Formula & Theory & Remark & Adatom-surface atom exchange rate per path at 25 °C [s⁻¹] & Adatom-surface atom exchange rate per path at 100 °C [s⁻¹] & Adatom-surface atom exchange rate per path at 250 °C [s⁻¹] & Adatom-surface atom exchange rate per path at 400 °C [s⁻¹] \\
\hline
single W adatom on a 1-ML pseudomorphic Zn overlayer on Cu(111) & transition-state theory on PBEsol & not checked against measurements; the adatom is only metastable, as it can enter the surface; the adatom is metastable, as it's lower once it enters or rearranges the surface; functionals disagree on its spin; the added element's arrangement is assumed; the prefactor is assumed, and may be tenfold off & 2.6e-05 & 0.10 & 1400 & 280000 \\
single Al adatom on Al(111) with 25% of the surface-layer atoms replaced by W & transition-state theory on PBEsol with r2SCAN+rVV10's prefactor & not checked against measurements; the added element's arrangement is assumed; the prefactor is assumed, and may be tenfold off; only a scale, as the barrier is under 3 kT & 7.7e+11 & 1.1e+12 & 1.5e+12 & 1.9e+12 \\
single W adatom on Mo(110) with 0.25 ML Cu substituted into the top layer & transition-state theory on RPBE with r2SCAN+rVV10's prefactor & not checked against measurements; the added element's arrangement is assumed; the prefactor is assumed, and may be tenfold off & 2.9e-05 & 0.071 & 530 & 73000 \\